Calculated properties

Sc2InN3 (space group Immm), at 2 GPa | HSEsol | computed band gap 2.2 eV
LuGaO₃ (space group P6₃/mmc), -2.4% [11̄00] uniaxial strain | GGA-PBEsol | energy difference ΔE with respect to the unstrained lattice 4.069 meV atom⁻¹ | uniaxial stress (+ tensile, − compressive) -4.471 GPa